Calculated properties

| formula | space group | case | theory | remark | substitution energy [eV] |
|---|---|---|---|---|---|
| BiYO2I2 | - | Br(I) (next to 1 Bi, 4 I, 4 O and 4 Y) in a sheet, 1 in every 8 substituted | r2SCAN meta-GGA | - | -0.6 |
| Pd2Si | P31m | Na(Si) (site 2 of 2), 1 in every 9 substituted | optB88-vdW | doubtful: it includes the strain energy of another functional's geometry | 1.4 |
| Al3SrSi | I4mm | Ge(Si), 1 in every 5 substituted | r2SCAN meta-GGA | - | -0.2 |
| Al2La3O7 | I4/mmm | In(Al), 1 in every 8 substituted | r2SCAN+rVV10 | - | 5.3 |
| RhV3Ta4 | P4/mmm | Mo(V) (site 3 of 3), 1 in every 12 substituted | optB88-vdW | doubtful: it includes the strain energy of another functional's geometry | -0.4 |
| Ga4InBP6 | P3m1 | Ge(P) (site 5 of 6), 1 in every 24 substituted | r2SCAN+rVV10 | - | 1.8 |
| pyrite-type SiN2 | - | Cd(Si), 1 in every 16 substituted | PET-OMat-S (machine-learned potential) | - | 7.3 |
| Al3InB2As6 | P1 | Hg(B) (site 1 of 2), 1 in every 4 substituted | HSE06 hybrid DFT | doubtful: it includes the strain energy of another functional's geometry | -0.6 |
| Hf2GeSb | R3m | Ga(Sb), 1 in every 13 substituted | HSE06 hybrid DFT | - | 1.8 |
| La8Sb5Te | I-4 | Mo substituting for Sb (site 2 of 2), 1 in 10 | AM05 | doubtful: it includes the strain energy of another functional's geometry | 4.5 |
| ZrFeNi4 | F-43m | Cu substituting for Ni, 1 in 16 | HSE06 hybrid DFT | doubtful: it includes the strain energy of another functional's geometry | 0.2 |
| RuCo2Ni | P-6m2 | In substituting for Ru, 1 in 9 | DFT (PBEsol) | - | 1.0 |
| ZrGe2N4 | R3m | Ga(Ge) (3-fold site), 1 in every 8 substituted | DFT (PBEsol) | - | 0.5 |
| MoWSeTe3 | - | S(Te) (site 1 of 3) in a sheet, 1 in every 18 substituted | PET-OMAD-S (machine-learned potential) | - | -1.2 |
| GaIr3Sc2 | P-3m1 | Sn(Ga), 1 in every 6 substituted | optB88-vdW | doubtful: it includes the strain energy of another functional's geometry | 1.4 |
| weberite GaNiNa2F7 | - | Zn(Na) (site 1 of 2), 1 in every 8 substituted | r2SCAN meta-GGA | not the ground state | 4.3 |
| Cu4Ca3 | R-3 | Ag(Cu) (site 1 of 3), 1 in every 16 substituted | HSE06 hybrid DFT | doubtful: it includes the strain energy of another functional's geometry | -0.3 |
| SnMnAg2S4 | I-42m | Pb(Ag), 1 in every 8 substituted | N12 | doubtful: it includes the strain energy of another functional's geometry | 0.2 |
| MoV4Zr | F-43m | Ta(V), 1 in every 16 substituted | HSE06 hybrid DFT | - | 0.3 |
| InSe | Pmmn | Sn(In) (6-fold site), 1 in every 12 substituted | PET-OMat-S (machine-learned potential) | - | 0.0 |
| L12 FePd3 | Pm-3m | W substituting for Fe, 1 in 8 | DFT (PBEsol) | - | 0.0 |
| Zr4CoNi3 | Pmm2 | Y substituting for Zr (next to 4 Co and 3 Ni), 1 in 16 | MACE-MPA-0 (machine-learned potential) | - | 0.5 |
| Pd5LaCaP2 | P4/mmm | Sr(Ca), 1 in every 4 substituted | r2SCAN meta-GGA | - | 0.6 |
| SrPSe3 | P2_1/c | Bi(Se) (site 2 of 3), 1 in every 24 substituted | HSE06 hybrid DFT | - | 2.4 |
| AlInSrGe2 | P3m1 | Tl(Al), 1 in every 9 substituted | DFT (PBEsol) | - | 0.5 |
| Sr4N2BrI | R-3m | P(N), 1 in every 8 substituted | HSE06 hybrid DFT | doubtful: it includes the strain energy of another functional's geometry | -0.7 |
| rhombohedral Al8Mn5 | - | Nb(Mn) (next to 7 Al and 5 Mn), 1 in every 10 substituted | HSE06 hybrid DFT | doubtful: it includes the strain energy of another functional's geometry | -1.1 |
| PtIrTiMg | I-4m2 | Ni(Pt), 1 in every 8 substituted | r2SCAN+rVV10 | - | 1.3 |
| Ag2SnTe3 | Cc | As substituting for Te (site 3 of 3), 1 in 18 | PET-OMat-S (machine-learned potential) | - | 0.9 |
| L12 Ni3Si | - | Pd(Ni), 1 in every 24 substituted | PET-OMat-S (machine-learned potential) | - | 0.4 |
| CaTi2O4-type Al2MgO4 | - | Ta(Al), 1 in every 12 substituted | DFT (PBEsol) | - | 4.9 |
| orthorhombic SnSrO3 | Pnma | Na(Sr), 1 in every 8 substituted | MACE-MPA-0 (machine-learned potential) | - | 3.9 |